First-principles data

complex between the products Hf(CH<sub>3</sub>O)<sub>3</sub>(PH<sub>2</sub>) and CH<sub>3</sub>OH of the gas-phase Hf(CH<sub>3</sub>O)<sub>4</sub> + PH<sub>3</sub> protolysis, singlet state | PBE0-D3(BJ)//ωB97X-D3(BJ) (remark: not checked against measurements) | relative enthalpy at 298 K (vs. separated reactants) 49.6 kJ mol⁻¹